First-principles data

YAg2Ga2 (Fmmm) by r2SCAN -> volume per atom 19.6 Å^3/atom
CuAlSn (F-43m) by PET-OMat-S (machine-learned potential) -> volume per atom 18.9 Å^3/atom